{"formula": "clean Al(111) + 4.8 Br/nm²", "case": "recoil ejection of AlBr from the surface, AlBr kicked as a unit along the outward surface normal, shared ligands included, bound by 7 Al-Al and 1 Br-Al bonds, Al 3.38 Å below the topmost atom, 0.83 nm² supercell, T = 0 K, one 3.276 eV recoil trajectory", "xc": "r²SCAN molecular dynamics", "largest displacement of any substrate atom when the AlBr fragment breaks free of the surface [angstrom]": 0.30}
{"formula": "monolayer of MoS2, then modified (S replaced by 2 O: 2.9 per nm²)", "case": "recoil ejection of SO2 from the surface, kick along the outward normal to the group SO2 as a whole with ligands that it shared with its neighbours, which has 1 S-O and 1 O-Mo bonds to the surface and whose S lies 0.87 Å below the highest atom, 1.40 nm² cell at 0 K, one trajectory after a recoil of 2.577 eV", "xc": "r²SCAN molecular dynamics", "remark": "may be off, as the trajectory didn't conserve energy well", "largest displacement of any substrate atom when the SO₂ fragment breaks free of the surface [angstrom]": 2.07}
{"formula": "2×1 reconstructed Si₀.₅Ge₀.₅(100) surface, each dimer atom bearing one H, with O added at a density of 6.5 per square nanometre", "case": "recoil ejection of SiO from the surface, outward-normal kick to the whole SiO group incl. shared ligands, 1 Si-Ge, 2 Si-O and 1 O-Si bonds to the surface, Si 2.45 Å below the highest atom, 1.22 nm² cell, 0 K, one trajectory, 17.73 eV recoil", "xc": "r²SCAN molecular dynamics", "largest displacement of any substrate atom when the SiO fragment breaks free of the surface [angstrom]": 1.28}
{"formula": "fluorinated monoclinic HfO2(-111), with 18.3 F per nm², then modified (O replaced by 2 F: 2.3 per nm²)", "case": "recoil ejection of HfF4 from the surface, 10.42 eV outward recoil normal to the surface applied to all of HfF₄ including shared ligands, one trajectory, 3 Hf-F and 2 F-Hf bonds to the surface, Hf 1.52 Å below the highest atom, A = 1.31 nm², T = 0 K", "xc": "r²SCAN molecular dynamics", "remark": "may be off, as the trajectory didn't conserve energy well", "largest displacement of any substrate atom when the HfF₄ fragment breaks free of the surface [angstrom]": 2.39}
{"formula": "clean W(110) + 7.1 F/nm²", "case": "recoil ejection of WF2 from the surface, WF₂ kicked as a unit along the outward surface normal, shared ligands included, bound by 10 W-W and 3 F-W bonds, W 1.55 Å below the topmost atom, 0.85 nm² supercell, T = 0 K, one 12.25 eV recoil trajectory", "xc": "r²SCAN molecular dynamics", "largest displacement of any substrate atom when the WF₂ fragment breaks free of the surface [angstrom]": 0.74}